crystal, space group, system, theory, remark, result
"Si(110), with one H on each top Si atom", -, "reaction Si-H* + PCl3 → Si-PCl2* + HCl, 1.25 nm² cell", r²SCAN+rVV10, not checked against measurements, "reaction energy to the adsorbed products, relative to the separated reactants -0.26 eV; reaction energy between isolated reactants and isolated products 0.00 eV; byproduct desorption energy, E_des 0.26 eV"
interstitial Y in a-SiN:H with 20 at.% H, -, Fermi level at the middle of the band gap, r²SCAN+rVV10 on r²SCAN geometries, not checked against measurements; the glass is a bond-switching model, q of the most stable charge state 1 e
"Y–Ti co-doped polar o-phase ZrO₂ (Pca2_1) with Y on 12.5% and Ti on 6.25% of cation sites, compensated by vacancies on 3.12% of O sites", -, "fully relaxed, single Zr₂₆Y₄Ti₂O₆₂ SQS", PBEsol, not checked against measurements; the polar phase is strongly distorted, lattice parameter a 5.215 angstrom; b 5.094 angstrom; c-axis length 5.099 angstrom
single Cu adatom on the Ru(0001) surface alloy with 25 at.% In in the outermost layer, -, -, PBEsol, the added element's arrangement is assumed, "nearest-neighbor Ru distance at the lowest-energy site 2.51 angstrom; adsorption height at the most stable site, measured from the clean surface's topmost atom 1.30 angstrom; Bader charge at the most stable site 0.01 e; abs(μ_spin) on the adatom (Hirshfeld, lowest site) 0.00 μ_B"
Ge, No. 227, [110] compression with full transverse and shear relaxation, r2SCAN, -, compressive Cauchy stress at a compressive strain of 12% 20.2 GPa; compressive Cauchy stress at a compressive strain of 14% 22.7 GPa; compressive Cauchy stress at a compressive strain of 15% 23.0 GPa; compressive Cauchy stress at a compressive strain of 15.5% 22.7 GPa; compressive Cauchy stress at a compressive strain of 16% 20.6 GPa
amorphous In-Ga-Zn oxide (In:Ga:Zn = 2:3:1), -, "O atom (bonded to 3 In and 1 Zn; 2.65 Å from the defect) at an O vacancy holding one H (charge -1; as H on metal; the missing O was bonded to 2 In, 1 Ga and 1 Zn; nearest metals In at 1.5 Å, In at 1.8 Å, In at 2.6 Å, In at 2.8 Å and Ga at 3.4 Å)", r2SCAN, "such values missed their lab check; a learned potential made the glass; metals trap two of the electrons, and in HSE06 such forms are almost never as stable as charge +1", ¹⁷O quadrupole coupling C_Q (eQV_zz/h) -3.24 MHz; electric field gradient asymmetry parameter 0.71
the gas-phase ion-pair formation e⁻ + MnOCl2 → MnOCl⁺ (rearranged) + Cl⁻ + e⁻, -, -, r²SCAN-D4//ωB97X-D3(BJ), not checked against measurements; a ground state's spin is unsure, "Eth (thermochemical, 0 K) 10.14 eV"
zinc blende GaN with Mg on 12.5% of the cation sites and Si on 12.5% of the cation sites, -, "stress-free, one quasi-random Ga36Mg6Si6N48 cell", r²SCAN+rVV10, -, N effective coordination number 3.8; mean bond length around N 1.916 angstrom
B4 Fe1 Sc1, No. 55, "r2SCAN cell and atomic positions, with b > a > c", HSE06 + Boltzmann transport with a constant mean free path, the same calculation in r2SCAN missed its lab check; a component's sign depends on the scattering that is assumed, "low-field Hall coefficient R0 for H ∥ a at T = 295 K 3.85 ×10⁻¹⁰ m³/C; low-field Hall coefficient R0 for H ∥ b at T = 295 K -7.15 ×10⁻¹⁰ m³/C; 295 K low-field ordinary Hall coefficient (B along c, electrons negative, holes positive) -31.6 ×10⁻¹⁰ m³/C; direction-averaged ordinary low-field Hall coefficient RH at 295 K (negative for electrons) -11.6 ×10⁻¹⁰ m³/C"
Re7B3, P63mc, r2SCAN structure, r²SCAN + spin-orbit coupling, -, "specific Sharvin conductance, (0001) plane 0.466 ×10¹⁵ S/m²; specific Sharvin conductance, (101̄0) plane 0.433 ×10¹⁵ S/m²; specific Sharvin conductance, (112̄0) plane 0.432 ×10¹⁵ S/m²; specific Sharvin conductance, (101̄1) plane 0.454 ×10¹⁵ S/m²"
clean (100) surface of TiN, -, "reaction Mo(NMe2)4 → C8H23MoN4* + H* (by C-H scission, on the surface's metal atoms; Mo(NMe2)4 = tetrakis(dimethylamido)molybdenum) at a full inhibitor layer of bis(dimethylamino)dimethylsilane (bound by SiMe2(NMe2)2 → SiC4H12N* + C2H6N*; 1.1 per nm²), 1.78 nm² supercell, gas pressure 10 Pa", transition-state theory on rev-vdW-DF2//r²SCAN+rVV10, not checked against measurements; its electronic state is in doubt; other bonds change too; with estimated vibrations, log10 of the backward rate constant (s⁻¹) at 250 °C 3.9
one titanium atom on free-standing monolayer 1H-WSe₂ with a vacancy of one tungsten and all its six selenium neighbours, -, -, r²SCAN+rVV10, this method missed its lab check; may not be converged; includes a lasting relaxation of the sheet; the empty opening is metastable, "energy of the transition state for crossing the sheet, with the free atom as zero -6.58 eV; ΔETS for passing through the sheet (ref. bulk Ti) -1.70 eV; energy of the penetration transition state referenced to the adatom on the pristine sheet -5.03 eV"
m-ZrO₂, -, "rhenium replacing zirconium, overall spin moment 3 μB when the defect charge is 0, 2 μB when it is -1", HISS, "such barriers missed their lab check, and real ones can be far lower", "electron capture barrier Eb (classical, CCD, initial charge state q = 0) 0.00 eV; Marcus barrier for electron capture in charge state 0 0.00 eV"
gaseous Os(OH), -, name: hydroxoosmium, ωB97M-V without VV10//ωB97X-D3(BJ), -, permanent dipole moment (PDM) 1.66 D
BCl₃/NiAl(110) adsorption system with a bare substrate, -, "non-dissociative adsorption, θ = 1.08 nm⁻²", rev-vdW-DF2, the same calculation in r2SCAN+rVV10 missed its lab check, "energy of adsorption, negative when adsorption is favorable -0.62 eV"
gas-phase ion-pair formation e⁻ + ScCp2 → ScCp⁺ + Cp⁻ + e⁻, -, -, r²SCAN-D4//ωB97X-D3(BJ), not checked against measurements, "Eth (thermochemical, 0 K) 8.15 eV"